Relaxed structures from a DFT study of an O vacancy near the interface of Al2SiO5 on GaN(0001)

They can include metastable forms and reference structures, such as a clean host or a free molecule. Learned potentials proposed many of the starting structures, and made any amorphous part.

A periodic cell (Al30Ga75H4N75O75Si15), relaxed in r2SCAN:
274
Lattice="11.4785 0 0 -0.4415 11.47 0 0.5053 -0.5656 23.5528" pbc="T T T"
N 3.585 0.928 0.031
N 7.235 8.608 0.033
N 0.994 10.14 0.043
N 0.465 1.67 0.062
N 2.692 3.969 0.092
N 8.074 5.558 0.076
N 10.283 7.853 0.065
N 9.38 10.877 0.075
Ga 8.457 0.732 0.491
Ga 5.383 1.499 0.494
Ga 7.569 3.737 0.545
Ga 3.638 7.539 0.54
Ga 4.506 4.521 0.581
Ga 1.419 5.303 0.64
Ga 9.873 6.012 0.615
Ga 6.692 6.83 0.62
Ga 5.85 9.837 0.559
Ga 2.818 10.559 0.593
Ga 2.241 2.196 0.692
Ga 10.683 3.009 0.651
Ga 0.586 8.336 0.661
Ga 8.931 9.086 0.718
Ga -0.333 11.384 0.718
N 8.471 0.69 2.476
N 5.396 1.446 2.477
N 7.598 3.742 2.514
N 3.617 7.562 2.535
N 5.848 9.881 2.526
N 2.292 2.193 2.616
N 10.689 2.981 2.596
N 4.509 4.5 2.553
N 1.427 5.297 2.589
N 9.826 6.041 2.572
N 6.723 6.811 2.579
N 0.562 8.334 2.593
N 8.946 9.101 2.636
N 2.758 10.618 2.555
N -0.345 11.379 2.636
Ga 6.716 0.188 3.166
Ga 3.645 0.925 3.196
Ga 8.909 2.469 3.173
Ga 5.833 3.229 3.16
Ga 2.751 3.997 3.197
Ga 11.142 4.768 3.218
Ga 8.045 5.526 3.181
Ga 4.947 6.289 3.171
Ga 1.885 7.064 3.236
Ga 10.274 7.818 3.232
Ga 7.156 8.593 3.204
Ga 4.081 9.341 3.176
Ga 1.005 10.116 3.237
Ga 9.35 10.899 3.223
Ga 0.528 1.701 3.252
N 6.722 0.18 5.13
N 8.925 2.461 5.131
N 5.835 3.228 5.121
N 8.05 5.521 5.14
N 4.948 6.288 5.131
N 4.074 9.349 5.142
N 3.632 0.929 5.155
N 0.54 1.693 5.199
N 2.744 3.986 5.156
N 11.145 4.757 5.164
N 1.87 7.06 5.182
N 10.27 7.827 5.179
N 7.159 8.591 5.157
N 0.99 10.119 5.186
N 9.367 10.888 5.169
Ga 11.575 -0.093 5.832
Ga 8.485 0.687 5.792
Ga 5.394 1.453 5.776
Ga 2.313 2.206 5.813
Ga 10.688 2.975 5.789
Ga 7.599 3.733 5.766
Ga 4.513 4.507 5.77
Ga 1.434 5.269 5.797
Ga 9.818 6.034 5.779
Ga 6.71 6.796 5.766
Ga 3.646 7.564 5.795
Ga 0.558 8.34 5.829
Ga 8.927 9.097 5.795
Ga 5.832 9.864 5.786
Ga 2.757 10.616 5.818
N 8.501 0.681 7.742
N 5.383 1.457 7.725
N 10.697 2.971 7.74
N 7.602 3.725 7.721
N 4.504 4.505 7.724
N 1.437 5.269 7.745
N 9.832 6.033 7.723
N 6.706 6.788 7.717
N 3.646 7.556 7.74
N 8.934 9.089 7.749
N 5.829 9.864 7.74
N 11.568 -0.103 7.799
N 2.307 2.198 7.785
N 0.57 8.352 7.784
N 2.748 10.61 7.784
Ga 6.719 0.193 8.34
Ga 8.052 5.525 8.311
Ga 3.644 0.914 8.412
Ga 0.523 1.691 8.396
Ga 8.936 2.467 8.377
Ga 5.822 3.243 8.363
Ga 2.755 4 8.393
Ga 11.154 4.754 8.359
Ga 4.946 6.274 8.399
Ga 1.891 7.052 8.392
Ga 10.276 7.818 8.366
Ga 7.158 8.571 8.355
Ga 4.071 9.321 8.419
Ga 9.35 10.861 8.429
Ga 0.993 10.132 8.476
N 8.074 5.533 10.239
N 6.714 0.221 10.262
N 8.948 2.478 10.339
N 5.813 3.258 10.311
N 11.169 4.747 10.312
N 1.898 7.046 10.327
N 10.309 7.804 10.306
N 7.148 8.553 10.293
N 3.642 0.903 10.386
N 0.503 1.684 10.361
N 2.745 3.999 10.365
N 4.939 6.25 10.359
N 4.072 9.288 10.37
N 9.311 10.847 10.413
N 0.983 10.161 10.496
Ga 5.408 1.458 10.94
Ga 2.29 2.196 10.881
Ga 7.596 3.778 10.861
Ga 9.831 6.03 10.853
Ga 6.718 6.766 10.888
Ga 0.584 8.312 10.95
Ga 5.847 9.871 10.871
Ga 8.438 0.702 10.974
Ga 10.697 2.998 10.979
Ga 1.435 5.292 10.963
Ga 8.908 9.007 11.009
Ga 11.49 -0.073 11.054
Ga 4.502 4.5 11.052
Ga 3.644 7.516 11.111
Ga 2.824 10.577 11.121
H 9.008 8.637 12.488
O 6.049 10.328 12.574
O 2.235 2.094 12.741
O 7.572 3.805 12.71
O 9.788 5.664 12.7
O 6.825 6.374 12.674
O 8.36 1.072 12.845
O 5.459 1.81 12.798
O 0.958 8.166 12.768
O 11.1 0.368 12.913
O 11.098 3.155 12.888
O 4.161 4.149 12.931
O 1.185 5.45 12.868
O 3.567 7.062 12.888
O 3.325 10.373 12.882
Al 7.113 2.239 13.442
Al 0.623 1.783 13.508
Al 11.138 4.832 13.491
Al 8.184 5.409 13.495
Al 3.868 2.233 13.598
Al 2.135 6.68 13.78
Al 9.516 0.165 13.892
O 8.146 10.079 14.025
Si 6.455 10.048 14.067
Si 0.547 8.832 14.19
Al 6.347 7.018 14.278
O 1.328 10.221 14.421
Si 2.889 10.774 14.369
Si 4.257 4.766 14.458
O 10.489 8.893 14.486
O 3.477 0.872 14.607
O 8.125 7.021 14.605
O 5.932 8.625 14.591
O 8.731 4.473 14.881
O 5.547 5.585 14.862
Al 8.83 8.617 14.857
O 6.462 -0.31 15.113
O 7.106 2.331 15.116
O 2.941 5.544 15.108
O 1.148 7.558 15.096
O 0.836 1.784 15.185
O 4.016 3.249 15.154
O 11.178 5.264 15.267
O 9.81 0.724 15.475
O 3.551 10.273 15.839
Si 9.743 4.774 16.022
Al 11.554 6.791 16.45
O 8.61 9.181 16.439
Al 0.99 0.799 16.534
Al 5.681 -0.319 16.648
Si 6.497 2.228 16.585
Al 3.297 2.595 16.729
O 10.085 3.374 16.833
O 1.725 3.603 16.928
O 0.766 10.581 16.857
Al 9.463 1.431 16.967
Al 2.783 5.179 16.977
O 9.689 6.129 16.958
O 6.467 3.745 17.178
O 2.649 1.034 17.258
O 1.447 6.252 17.442
O 11.153 8.185 17.432
Al 2.676 10.692 17.366
O 7.791 1.601 17.555
Al 11.68 3.257 17.685
O 3.878 6.646 17.678
O 6.703 6.774 17.717
O 3.915 3.936 17.779
Si 8.146 9.691 17.847
O 6.533 10.123 17.756
O 11.29 1.412 17.863
Si 0.404 9.457 17.986
O 9.372 -0.313 18.24
Al 8.419 6.744 18.231
O 2.044 9.113 18.207
O 4.227 10.899 18.2
Si 5.318 6.905 18.514
Al 2.419 7.389 18.47
Al 5.513 4.051 18.576
O 8.423 8.437 18.852
O 11.3 4.129 19.131
Al 10.73 0.168 19.248
O 4.949 8.321 19.249
Al 5.434 10.09 19.206
O 11.279 10.25 19.219
O 8.81 5.318 19.271
Al 7.533 1.738 19.377
O 9.161 2.56 19.47
O 5.363 5.58 19.527
O 6.181 2.817 19.651
Si 9.755 4.106 19.666
O 7.089 0.086 19.963
O 2.066 6.977 20.058
O 10.678 0.912 20.902
O 5.349 10.024 21.073
O 1.754 -0.358 21.314
O 7.659 1.978 21.346
O 1.408 2.577 21.312
O 10.132 3.833 21.291
O 2.328 4.731 21.311
O 9.393 7.298 21.3
O 6.352 7.495 21.326
O 8.041 9.859 21.342
O 4.599 2.609 21.424
O 2.927 9.052 21.362
Al 9.431 2.156 21.528
Si 6.233 2.935 21.508
O 6.69 4.48 21.497
Al 5.663 5.875 21.496
O 0.295 6.035 21.478
Si 2.414 6.36 21.5
O 4.049 6.686 21.498
Al 4.606 8.443 21.531
O 0.229 8.66 21.451
Si 6.754 10.806 21.473
Al 0.464 4.241 21.593
Al 7.93 8.139 21.679
Al 0.824 0.997 21.759
Al 3.044 3.209 21.799
Si 1.52 9.601 21.82
Si 10.876 7.324 21.862
H 4.037 0.365 22.564
H 8.543 5.008 22.608
H 9.891 10.233 22.608
N 7.176 -0.338 23.25
N 9.467 1.941 23.427
N 6.311 2.696 23.419
N 2.316 6.528 23.375
N 11.692 4.177 23.525
N 5.472 5.72 23.526
N 4.63 8.742 23.494

A periodic cell (Al30Ga75H4N75O75Si15, charge +1, net moment 1 μB), relaxed in r2SCAN:
274
Lattice="11.4785 0 0 -0.4415 11.47 0 0.5053 -0.5656 23.5528" pbc="T T T"
N 3.572 0.937 0.04
N 5.774 3.28 0.017
N 0.981 10.146 0.028
N 0.436 1.679 0.066
N 2.68 3.972 0.063
N 8.04 5.562 0.104
N 10.28 7.852 0.062
N 7.229 8.614 0.07
N 9.364 10.878 0.083
Ga 8.442 0.723 0.523
Ga 3.618 7.552 0.492
Ga 5.361 1.463 0.563
Ga 10.648 3.022 0.629
Ga 7.581 3.753 0.63
Ga 1.388 5.308 0.599
Ga 9.862 6.012 0.608
Ga 6.669 6.84 0.639
Ga 0.587 8.334 0.647
Ga 5.828 9.834 0.564
Ga 2.804 10.556 0.58
Ga 2.217 2.204 0.688
Ga 4.438 4.565 0.664
Ga 8.934 9.084 0.736
Ga -0.345 11.385 0.718
N 8.454 0.688 2.497
N 5.38 1.443 2.514
N 3.602 7.562 2.51
N 5.83 9.882 2.531
N 2.742 10.618 2.547
N 2.274 2.195 2.612
N 10.661 2.983 2.581
N 7.581 3.742 2.563
N 4.481 4.506 2.596
N 1.405 5.292 2.562
N 9.807 6.04 2.566
N 6.701 6.81 2.592
N 0.55 8.333 2.581
N 8.935 9.099 2.648
N -0.362 11.379 2.635
Ga 6.702 0.179 3.191
Ga 3.618 0.92 3.207
Ga 0.505 1.704 3.243
Ga 8.898 2.462 3.201
Ga 5.81 3.23 3.195
Ga 2.714 3.998 3.212
Ga 11.123 4.768 3.211
Ga 8.032 5.536 3.201
Ga 4.924 6.304 3.19
Ga 1.872 7.059 3.218
Ga 10.265 7.814 3.232
Ga 7.141 8.595 3.21
Ga 4.06 9.337 3.171
Ga 0.989 10.113 3.232
Ga 9.338 10.896 3.235
N 6.706 0.175 5.148
N 5.817 3.223 5.146
N 4.932 6.285 5.141
N 4.057 9.343 5.138
N 3.616 0.925 5.164
N 0.52 1.692 5.191
N 8.907 2.455 5.152
N 2.723 3.983 5.164
N 11.125 4.753 5.16
N 8.033 5.52 5.153
N 1.854 7.053 5.169
N 10.254 7.82 5.179
N 7.143 8.587 5.162
N 0.972 10.114 5.181
N 9.347 10.886 5.18
Ga 11.559 -0.095 5.827
Ga 8.466 0.681 5.814
Ga 5.377 1.444 5.794
Ga 2.291 2.201 5.813
Ga 10.673 2.971 5.795
Ga 7.584 3.734 5.782
Ga 4.491 4.505 5.781
Ga 1.411 5.266 5.797
Ga 9.802 6.03 5.785
Ga 6.693 6.793 5.774
Ga 3.626 7.56 5.792
Ga 0.543 8.332 5.821
Ga 8.913 9.091 5.796
Ga 5.813 9.857 5.792
Ga 2.74 10.609 5.815
N 5.374 1.443 7.747
N 10.679 2.964 7.747
N 7.588 3.726 7.739
N 4.488 4.497 7.734
N 1.415 5.259 7.745
N 9.81 6.026 7.731
N 6.689 6.78 7.722
N 3.632 7.544 7.735
N 5.812 9.853 7.746
N 11.55 -0.105 7.794
N 8.475 0.674 7.771
N 2.289 2.188 7.782
N 0.554 8.34 7.777
N 8.919 9.081 7.75
N 2.733 10.599 7.78
Ga 8.031 5.527 8.331
Ga 6.698 0.168 8.368
Ga 3.624 0.906 8.403
Ga 0.508 1.685 8.396
Ga 8.919 2.465 8.387
Ga 5.81 3.236 8.369
Ga 2.736 3.989 8.389
Ga 11.13 4.747 8.362
Ga 4.931 6.268 8.405
Ga 1.88 7.041 8.382
Ga 10.26 7.81 8.366
Ga 7.142 8.56 8.354
Ga 4.054 9.305 8.412
Ga 9.337 10.851 8.427
Ga 0.972 10.123 8.455
N 6.692 0.178 10.321
N 5.807 3.245 10.321
N 11.139 4.739 10.315
N 8.047 5.543 10.268
N 1.895 7.028 10.314
N 10.295 7.798 10.309
N 7.133 8.544 10.284
N 3.626 0.893 10.376
N 0.491 1.679 10.364
N 8.93 2.48 10.359
N 2.727 3.982 10.36
N 4.928 6.239 10.366
N 4.055 9.266 10.36
N 9.298 10.84 10.416
N 0.958 10.151 10.468
Ga 5.387 1.451 10.925
Ga 2.279 2.184 10.886
Ga 7.582 3.789 10.877
Ga 1.412 5.277 10.935
Ga 9.811 6.03 10.869
Ga 6.692 6.777 10.926
Ga 0.579 8.299 10.921
Ga 5.824 9.832 10.887
Ga 11.481 -0.08 11.04
Ga 8.432 0.7 10.952
Ga 10.69 2.99 10.989
Ga 4.484 4.489 11.039
Ga 8.89 8.996 11.001
Ga 3.63 7.499 11.12
Ga 2.792 10.56 11.068
H 8.939 8.616 12.48
O 7.545 3.847 12.74
O 9.754 5.679 12.724
O 6.773 6.471 12.743
O 1.043 8.155 12.71
O 5.973 9.876 12.678
O 8.286 1.036 12.84
O 5.469 1.754 12.797
O 2.251 2.042 12.752
O 1.157 5.428 12.83
O 3.268 10.335 12.824
O 11.088 0.373 12.9
O 11.088 3.143 12.901
O 4.181 4.124 12.905
O 3.608 7.025 12.913
Al 7.095 2.262 13.418
Al 0.628 1.769 13.533
Al 11.114 4.828 13.49
Al 8.148 5.471 13.539
Al 3.876 2.132 13.599
Al 2.153 6.599 13.743
Al 9.525 0.206 13.854
O 8.177 10.097 14.03
Si 0.596 8.768 14.135
Si 6.518 10.09 14.123
Si 2.863 10.683 14.323
Si 4.277 4.72 14.429
Al 6.285 7.108 14.373
O 10.526 8.727 14.356
O 1.299 10.175 14.457
O 3.542 0.76 14.622
O 8.061 7.087 14.655
Al 8.899 8.614 14.834
O 8.738 4.571 14.945
O 5.473 5.653 14.889
O 1.239 7.509 15.029
O 5.988 8.752 15.038
O 7.075 2.43 15.101
O 4.206 3.166 15.097
O 2.857 5.322 15.055
O 6.465 -0.281 15.178
O 0.884 1.758 15.185
O 11.205 5.298 15.255
O 9.706 0.834 15.407
O 3.571 10.02 15.707
Si 9.786 4.879 16.068
Al 0.156 6.86 16.401
O 8.826 9.261 16.397
Al 5.37 10.08 16.387
Si 6.903 2.68 16.627
Al 1.451 1.352 16.714
Al 4.262 2.447 16.76
Al 2.526 4.807 16.833
Al 9.519 1.122 17.033
O 10.038 3.58 17.003
O 9.786 6.27 16.972
O 1.037 10.986 17.001
O 1.53 3.327 17.182
O 6.812 4.176 17.183
O 11.392 8.4 17.187
O 3.187 1.172 17.252
Al 2.871 10.761 17.256
O 1.513 6.169 17.368
O 7.861 1.669 17.518
O 4.012 4.046 17.551
O 4.039 6.955 17.633
O 6.696 9.842 17.74
O 6.792 6.939 17.791
Si 8.33 9.604 17.836
Al 11.471 3.269 17.947
Si 0.589 9.647 17.881
O 4.499 10.706 17.913
O 11.216 1.453 17.978
O 2.178 9.18 18.125
O 9.413 -0.327 18.227
Al 8.501 6.772 18.254
Al 2.487 7.397 18.352
Al 5.58 4.231 18.471
Si 5.379 7.045 18.553
O 8.719 8.425 18.851
O 5.897 2.626 19.056
Al 5.587 10.135 19.191
O 11.324 10.248 19.152
Al 10.781 0.155 19.286
O 8.769 5.37 19.31
Al 7.367 1.773 19.365
O 11.234 4.126 19.438
O 5.077 8.405 19.431
O 5.382 5.661 19.498
O 8.988 2.626 19.601
Si 9.616 4.151 19.823
O 7.173 0.052 19.891
O 2.092 6.974 19.95
O 10.618 0.933 20.916
O 5.307 10.149 21.088
O 2.332 4.728 21.246
O 1.697 -0.346 21.305
O 7.433 1.959 21.328
O 1.399 2.568 21.285
O 9.379 7.276 21.33
O 2.899 9.067 21.328
O 7.999 9.84 21.345
O 4.626 2.567 21.407
O 9.957 3.871 21.432
O 6.577 4.393 21.395
O 0.321 6.063 21.446
Si 2.392 6.368 21.418
O 6.374 7.467 21.371
Al 4.6 8.483 21.441
O 0.201 8.675 21.44
Al 9.303 2.156 21.533
Al 0.418 4.242 21.484
Al 5.634 5.875 21.489
O 4.034 6.706 21.468
Si 6.743 10.83 21.49
Al 7.929 8.126 21.734
Al 0.783 1.013 21.771
Si 6.159 2.917 21.837
Al 3.04 3.208 21.765
Si 1.496 9.613 21.802
Si 10.874 7.331 21.861
H 4.054 0.372 22.571
H 8.538 4.989 22.637
H 9.872 10.235 22.617
N 7.171 -0.32 23.267
N 2.305 6.527 23.337
N 9.395 1.933 23.425
N 11.668 4.178 23.472
N 5.46 5.708 23.512
N 4.621 8.755 23.455

A periodic cell (Al30Ga75H4N75O75Si15, charge +2), relaxed in r2SCAN:
274
Lattice="11.4785 0 0 -0.4415 11.47 0 0.5053 -0.5656 23.5528" pbc="T T T"
N 3.585 0.937 0.035
N 7.235 8.618 0.038
N 0.991 10.139 0.03
N 0.456 1.675 0.072
N 2.707 3.969 0.069
N 8.064 5.56 0.092
N 10.286 7.85 0.053
N 9.376 10.877 0.076
Ga 8.453 0.723 0.51
Ga 5.377 1.471 0.541
Ga 3.642 7.553 0.508
Ga 10.669 3.016 0.639
Ga 7.599 3.753 0.626
Ga 4.471 4.562 0.649
Ga 1.406 5.294 0.609
Ga 9.883 6.007 0.602
Ga 6.695 6.84 0.632
Ga 0.59 8.33 0.649
Ga 5.844 9.843 0.552
Ga 2.812 10.559 0.584
Ga 2.235 2.203 0.693
Ga 8.94 9.083 0.724
Ga -0.335 11.382 0.721
N 8.464 0.686 2.489
N 5.393 1.442 2.5
N 3.616 7.559 2.512
N 5.843 9.882 2.52
N 2.752 10.615 2.547
N 2.286 2.193 2.617
N 10.675 2.979 2.589
N 7.595 3.74 2.56
N 4.499 4.504 2.586
N 1.418 5.288 2.567
N 9.822 6.035 2.563
N 6.718 6.809 2.584
N 0.559 8.327 2.581
N 8.944 9.095 2.639
N -0.352 11.375 2.637
Ga 6.713 0.18 3.184
Ga 3.633 0.919 3.202
Ga 0.517 1.699 3.248
Ga 8.909 2.458 3.2
Ga 5.825 3.226 3.189
Ga 2.733 3.996 3.21
Ga 11.135 4.764 3.216
Ga 8.047 5.533 3.199
Ga 4.942 6.298 3.186
Ga 1.881 7.055 3.22
Ga 10.272 7.809 3.23
Ga 7.152 8.593 3.207
Ga 4.074 9.337 3.168
Ga 0.998 10.108 3.232
Ga 9.345 10.892 3.231
N 6.715 0.172 5.145
N 5.827 3.218 5.145
N 4.943 6.278 5.139
N 4.067 9.339 5.135
N 3.626 0.922 5.162
N 0.525 1.687 5.199
N 8.915 2.449 5.157
N 2.733 3.98 5.165
N 11.132 4.748 5.168
N 8.043 5.513 5.154
N 1.861 7.048 5.171
N 10.26 7.813 5.181
N 7.152 8.581 5.162
N 0.977 10.108 5.182
N 9.353 10.881 5.18
Ga 11.563 -0.101 5.826
Ga 8.473 0.676 5.815
Ga 5.387 1.44 5.792
Ga 2.3 2.197 5.807
Ga 10.678 2.968 5.801
Ga 7.592 3.728 5.784
Ga 4.502 4.498 5.779
Ga 1.419 5.26 5.798
Ga 9.808 6.024 5.79
Ga 6.704 6.786 5.772
Ga 3.635 7.554 5.783
Ga 0.548 8.325 5.821
Ga 8.922 9.086 5.795
Ga 5.824 9.854 5.785
Ga 2.746 10.604 5.805
N 7.593 3.716 7.749
N 4.496 4.487 7.738
N 9.811 6.016 7.745
N 6.697 6.769 7.726
N 3.638 7.536 7.728
N 5.821 9.848 7.743
N 11.549 -0.113 7.8
N 8.48 0.668 7.781
N 5.379 1.438 7.752
N 2.29 2.183 7.779
N 10.679 2.961 7.763
N 1.418 5.251 7.754
N 0.554 8.33 7.783
N 8.927 9.074 7.756
N 2.734 10.593 7.772
Ga 8.034 5.513 8.341
Ga 7.15 8.552 8.344
Ga 6.702 0.162 8.369
Ga 3.623 0.9 8.389
Ga 0.511 1.678 8.39
Ga 8.92 2.457 8.398
Ga 5.816 3.229 8.377
Ga 2.742 3.98 8.383
Ga 11.135 4.745 8.373
Ga 4.936 6.261 8.396
Ga 1.888 7.036 8.374
Ga 10.261 7.799 8.371
Ga 4.059 9.301 8.39
Ga 0.975 10.115 8.446
Ga 9.337 10.843 8.435
N 6.688 0.174 10.333
N 5.813 3.235 10.343
N 11.142 4.74 10.348
N 8.042 5.52 10.294
N 1.906 7.026 10.313
N 10.291 7.777 10.326
N 7.14 8.532 10.275
N 4.059 9.267 10.335
N 3.614 0.885 10.362
N 0.489 1.671 10.363
N 8.927 2.468 10.388
N 2.732 3.971 10.361
N 4.929 6.232 10.362
N 9.292 10.83 10.441
N 0.958 10.138 10.471
Ga 5.364 1.438 10.918
Ga 2.276 2.174 10.878
Ga 7.582 3.767 10.913
Ga 1.434 5.276 10.929
Ga 9.796 6.013 10.894
Ga 6.687 6.772 10.913
Ga 0.58 8.286 10.906
Ga 5.825 9.82 10.863
Ga 11.485 -0.087 11.034
Ga 8.421 0.691 10.975
Ga 10.693 2.978 10.985
Ga 4.485 4.483 11.038
Ga 8.886 8.979 11.009
Ga 2.796 10.553 11.045
Ga 3.646 7.51 11.1
H 8.934 8.562 12.488
O 2.225 2.033 12.747
O 6.77 6.465 12.739
O 0.999 8.11 12.715
O 5.993 9.79 12.653
O 5.391 1.724 12.796
O 7.547 3.802 12.814
O 1.216 5.44 12.847
O 9.7 5.593 12.786
O 3.311 10.337 12.799
O 11.085 0.377 12.905
O 8.24 1.018 12.901
O 11.089 3.147 12.91
O 4.18 4.141 12.909
O 3.637 7.108 12.908
Al 11.166 4.839 13.44
Al 0.616 1.78 13.534
Al 6.986 2.207 13.459
Al 8.074 5.42 13.544
Al 3.82 2.113 13.63
Al 2.181 6.679 13.734
Al 9.524 0.165 13.84
O 8.182 10.055 14.027
Si 0.559 8.773 14.118
Si 6.519 10.049 14.092
O 1.262 10.199 14.333
Si 2.847 10.667 14.28
Si 4.252 4.716 14.432
Al 6.255 7.074 14.363
O 10.503 8.687 14.423
O 3.464 0.734 14.638
O 8.058 6.955 14.7
O 5.535 5.562 14.876
Al 8.86 8.546 14.851
O 6.008 8.723 15.032
O 6.455 -0.284 15.104
O 6.686 2.562 15.105
O 3.944 3.194 15.106
O 2.959 5.541 15.082
O 1.237 7.57 15.053
O 0.907 1.887 15.208
O 11.093 5.367 15.17
O 8.576 4.312 15.315
O 9.858 0.777 15.387
O 3.53 9.996 15.684
Si 9.854 4.909 16.152
Si 7.48 3.271 16.266
Al 0.144 6.934 16.409
O 8.771 9.256 16.391
Al 5.337 10.154 16.358
Al 1.136 0.944 16.573
Al 3.297 2.747 16.739
O 0.915 10.716 16.813
Al 2.872 5.332 16.947
Al 9.562 1.168 16.983
O 10.305 3.667 17.041
O 9.754 6.321 16.958
O 1.794 3.688 17.113
O 8.078 2.051 17.245
O 6.861 4.361 17.216
Al 2.802 10.755 17.221
O 2.826 1.132 17.254
O 11.268 8.348 17.34
O 1.493 6.35 17.413
O 4.12 4.112 17.523
O 3.929 6.785 17.665
O 6.654 9.907 17.714
O 6.766 6.994 17.802
Si 8.285 9.641 17.823
O 11.334 1.456 17.877
Al 0.295 3.337 17.898
Si 0.519 9.59 17.943
O 4.437 10.765 17.869
O 9.388 -0.246 18.184
O 2.136 9.23 18.201
Al 8.485 6.789 18.285
Al 5.639 4.167 18.448
Al 2.453 7.493 18.482
Si 5.356 6.998 18.561
O 8.671 8.472 18.852
O 5.989 2.637 19.097
Al 5.524 10.158 19.153
O 11.312 10.342 19.152
Al 10.752 0.228 19.289
Al 7.444 1.82 19.313
O 8.889 5.338 19.252
O 4.939 8.4 19.303
O 11.373 4.059 19.435
O 9.102 2.568 19.526
O 5.396 5.628 19.488
O 7.166 0.088 19.842
Si 9.733 4.101 19.753
O 2.073 6.993 20.035
O 10.65 0.951 20.924
O 5.342 10.12 21.023
O 1.71 -0.356 21.305
O 7.509 1.994 21.297
O 1.451 2.556 21.287
O 2.36 4.727 21.261
O 9.386 7.296 21.3
O 6.372 7.504 21.295
O 2.922 9.092 21.33
O 8.026 9.869 21.307
O 4.666 2.588 21.396
O 10.006 3.851 21.381
O 6.63 4.423 21.398
O 0.222 8.662 21.425
Si 6.763 10.848 21.44
Al 9.342 2.163 21.548
Al 0.455 4.228 21.488
Al 5.663 5.887 21.485
O 0.303 6.035 21.455
Si 2.423 6.357 21.477
O 4.058 6.712 21.467
Al 4.603 8.491 21.47
Al 7.936 8.152 21.703
Al 0.82 1.011 21.779
Si 6.209 2.934 21.796
Al 3.081 3.205 21.773
Si 10.879 7.321 21.849
Si 1.507 9.608 21.809
H 4.055 0.369 22.566
H 8.554 4.986 22.625
H 9.89 10.235 22.61
N 7.178 -0.314 23.227
N 2.323 6.523 23.349
N 9.421 1.936 23.431
N 6.311 2.716 23.539
N 11.69 4.167 23.474
N 5.483 5.718 23.503
N 4.634 8.759 23.454
